PET-OMAD-S (machine-learned potential) predicts that I substituting for Se in PdSe2 (Pa-3) (1 in 16) has a substitution energy E_sub of 0.65 eV.
PBEsol+D3(BJ) gives Cl at the O position (next to 1 Cd and 3 Sn) in CdSn2O3 (C2/m) (1 of 18 replaced) (remark: doubtful: it includes the strain energy of another functional's geometry) a substitution energy E_sub of 2.00 eV.
r²SCAN predicts that Ga at the Si position (8-fold site) in ZrCuSi2 (P4/nmm) (1 of 16 replaced) has a substitution energy E_sub of 0.36 eV.
MACE-MPA-0 (machine-learned potential) gives N at the O position (4-fold site) in Sr2HfTiO6 (I4/m) (1 of 24 replaced) a substitution energy E_sub of 4.68 eV.
PBE+D3(BJ) gives Sb at the Te position in Sn2S2SeTe (P3m1) (1 of 4 replaced) a substitution energy E_sub of 0.09 eV.
r²SCAN+rVV10 predicts that Sb substituting for Mo (next to 6 S) in MoSSe (P-6m2) (1 in 8) (remark: doubtful: it includes the strain energy of another functional's geometry) has a substitution energy E_sub of 4.88 eV.
PET-OMAD-S+D3(BJ) (machine-learned potential) gives Ga at the Ge position (site 3 of 3) in Ge3SiO8 (Pmmm) (1 of 12 replaced) a substitution energy E_sub of 0.66 eV.
rev-vdW-DF2 predicts that Cl at the Se position (next to 3 Mo) in TaMoS2Se2 (R3m) (1 of 8 replaced) has a substitution energy E_sub of 0.20 eV.